r²SCAN run on Yb4ScAlSi4 in P4/m finished: density = 6.87 g/cm³, energy above competing phases = 51 meV/atom, cohesive energy = 4.11 eV/atom, states at Fermi level = 0.96 per eV per atom
r²SCAN run on Li4Mo3O8 in Cm finished: formation energy = -2.20 eV per atom